Calculated properties

formula; case; method; remark; result
P-3m1 La2O3(0001) on Im-3m W(111); -; r2SCAN+rVV10; "an idealized interface; this method failed its lab check"; "high-frequency (clamped-ion) inverse interface capacitance -0.9 m²/F; extra SiO₂-equivalent thickness with electronic screening only -0.3 Å"
N_Si substitutional defect at the Si(001)/C49-TiSi₂(010) interface; incorporated dose: 1.69x10^14 at/cm2; HSE06 hybrid DFT; "another sort of site lies lower; an idealized interface; the same calculation in r2SCAN failed its lab check"; "Schottky barrier height for electrons 0.54 eV; SBH for holes 0.61 eV"
Zn0.625Mg0.375S/AlP on AlP(110); -; HSE06+SOC; -; "VBM of Zn₀.₆₂₅Mg₀.₃₇₅S relative to AlP -1.083 eV; calculated band gap Eg of Zn₀.₆₂₅Mg₀.₃₇₅S 3.700 eV; calculated band gap Eg of AlP 2.250 eV"
Hf-terminated orthorhombic perovskite-type SrHfO₃(101)/La(001) interface; -; r2SCAN+rVV10 with HSE06 band edges; -; Schottky barrier to the conduction band 1.01 eV
amorphous Ga0.5Y0.5O0.91N0.39 on 4H-SiC; -; r2SCAN with hybrid band edges; a learned potential made the glass; VBM of 4H-SiC relative to Ga₀.₅Y₀.₅O₀.₉₁N₀.₃₉ 1.196 eV
Pm-3m TiRu(110) on I-42d CuAlTe2(110); -; r2SCAN+rVV10; this method failed a lab check: work of separation; work of separation 2.12 J m-2
TiAlN₂(001) [rock salt (100)]/SrCaSi(001); -; r2SCAN+rVV10; this method failed a lab check: work of separation; work of separation 0.89 J m-2
ZnS₁₋ₓSeₓ (x = 0.8125)/MgS heterostructure (substrate: GaAs(110)); -; HSE06+SOC; -; "CBM of MgS relative to ZnS₀.₁₈₇₅Se₀.₈₁₂₅ 0.634 eV; VBM of ZnS₀.₁₈₇₅Se₀.₈₁₂₅ relative to MgS 1.539 eV; calculated band gap Eg of ZnS₀.₁₈₇₅Se₀.₈₁₂₅ 2.358 eV; calculated band gap Eg of MgS 4.532 eV"